First-principles data

Formula, Symmetry, Case, Functional, Result, experimental value
BaVN₃, "Cmcm, no. 63", at 4 GPa, PBEsol, lowest Γ-point phonon frequency excluding acoustic modes (imaginary reported as negative) -383.0 cm⁻¹, -
cubic calcium difluoride, -, "+2.25% shear, axes [110] and [001]", r²SCAN, lowest Γ-point phonon frequency excluding acoustic modes (imaginary reported as negative) 251.4 cm⁻¹; mean electronic dielectric constant ε_∞ 2.192; mean long-wavelength refractive index 1.480, "unstrained CaF2 (Fm-3m): electronic permittivity = 2.05, refractive index = 1.4338 (polycrystal, at 589 nm, 297 K, hot-pressed, 99.998% dense, spectrometer)"
Sr₂FeCuO₆, "R3̄, no. 148", using the Sr₂FeAuO₆ cell parameters, PBEsol, lowest Γ-point phonon frequency excluding acoustic modes (imaginary reported as negative) 65.59 cm⁻¹, -
YHBrI, P63mc, -2% uniaxial strain along [0001], PET-OMAD-S+D3(BJ) (machine-learned potential), lowest Γ-point phonon frequency excluding acoustic modes (imaginary reported as negative) 25.13 cm⁻¹, -